When NF3 (nitrogen(III) fluoride) in P6_3mc is calculated with r2SCAN, the net magnetic moment μ is 0.00 μ_B/atom.

We ran r2SCAN on CaB2O4 (calcium metaborate) in P6_3 and found that its bulk modulus B is 167 GPa.

When Sc4CN3 in Pm-3m is calculated with r2SCAN, the √⟨v_F²⟩ is 5.72 10⁵ m/s, the ħω_p,a is 4.07 eV, the Drude plasma frequency for E ∥ b is 4.07 eV and the intraband plasma frequency for c-axis polarisation is 4.07 eV.

We ran r2SCAN on La3Cu3BiAs3 in R3c and found that its net magnetic moment μ is 0.00 μ_B/atom.